{"compound": "Nb₅FeO₁₄", "space_group": "P1", "method": "r2SCAN meta-GGA", "remark": "the magnetic order is undecided", "site magnetic moment (max.) [μB]": 3.80, "μ0M [T]": 0.07, "ferromagnetic stabilization energy relative to the lowest competing magnetic order [meV per magnetic atom]": -68}
{"compound": "Ag₅Li₂F₁₂", "space_group": "P-1", "method": "r2SCAN meta-GGA", "site magnetic moment (max.) [μB]": 0.54, "μ0M [T]": 0.00, "ferromagnetic stabilization energy relative to the lowest competing magnetic order [meV per magnetic atom]": -20}